Compound	Space group	Theory	Remark	Energy of mixing from Ba2InGaO5 and Sr2InGaO5 in the Ima2 structure [meV/atom]
GaInSrBaO5	Cm	B3LYP	doubtful: it includes the strain energy of another functional's geometry	10.12